DFT results

PBEsol+DMFT at 600 K with a fixed double counting, paramagnetic gives LiVTe2 in C2/m (double counting: fixed, kelvin: 600) a gap in the paramagnetic DMFT spectral function of 0.0 eV, a ratio of the DMFT effective mass to the band mass of 4.4, a DMFT Sommerfeld coefficient Cel/T per formula unit of 62.8 mJ/(mol K²), a max. long-lived local moment mz (DMFT, PM phase) of 2.4 μ_B and a largest equal-time local moment along one axis in DMFT of 2.73 μ_B.

HSE06 hybrid DFT predicts that BaK2O2 in I-42d has a calculated minimum direct energy gap of 2.99 eV, a density of 3.56 g/cm^3 and a formation energy ΔEcp relative to the most competing phases of 40 meV per atom.

r2SCAN+U gives NbNiO4 in P2/c a formation energy of -2.09 eV atom⁻¹.

r2SCAN meta-GGA gives Rb2NaCrF5 in P4/mmm a maximum magnetic moment on an individual atom of 2.84 μ_B, a net magnetization of 0.00 T and an energy advantage of parallel spin alignment over the best alternative arrangement of -44 meV per magnetic atom.

DFT (PBE) gives Fe2PrSiC in Cmcm (no spin) (remark: 4f levels left out) a calculated band gap of 0.00 eV.

r2SCAN meta-GGA predicts that InAu2Ca2 in C2/c has a formation energy of -0.76 eV atom⁻¹.

r2SCAN meta-GGA gives Co4Fe3Si in Im-3m a magnetic moment per atom of 1.95 Bohr magnetons per atom.

DFT (PBE) gives Al2IrLaAs in I4mm a volume per atom of 20.4 Å³ per atom.

DD-r2SCANH with spin-orbit coupling predicts that Cs2CaScBr6 in P-6m2 has a smallest vertical gap relative to the band gap Eg, both from DD-r2SCANH of 0.24 eV.

r2SCAN+rVV10 predicts that Ni5PbGeBi in I4mm has a volume per atom of 16.2 Å³ per atom.

r2SCAN meta-GGA predicts that RuMnW2P4 in Pc has a calculated band gap of 0.00 eV.

r2SCAN+U predicts that AlGa3Fe4O12 in Pm has a magnetic moment per atom of 0.00 Bohr magnetons per atom.